Compound	Case	Method	Remark	Result
reaction of H3PO4 with SiF3–OGe(OH)3 (model compound for oxidized SiGe) that cleaves the Si–O linkage in aqueous solution	3 additional explicit water molecules, 1 M etchant, associative pathway, not the lowest path found	r²SCAN-D4/SMD//B3LYP-D4	this method missed its lab check	Gibbs energy barrier at 25 °C (largest rise from the reactants or any minimum reached first) 41.2 kJ/mol
low-density a-InGaZnO4 (ρ = 5.53 g/cm³)	Ga atom (bonded to 5 O at 1.81 to 2.28 Å), no defects, quench #7	DFT (r2SCAN)	such values missed their lab check; a learned potential made the glass	quadrupole coupling C_Q of ⁷¹Ga -16.7 MHz; field-gradient asymmetry η 0.78